First-principles data

formula  system  functional  remark  energy separation from the monolayer WS2 VBM up to the (+2/0) transition level [eV]
an S vacancy with added 2 F near the interface of amorphous HfO2 on monolayer WS2  1.5 Å into the monolayer WS2 from interface 1  HISS  one site in one model; includes a wider rearrangement of the stack; involves a charge at which the stack's own anions bond to each other; the same calculation in HSE06 missed its lab check  0.44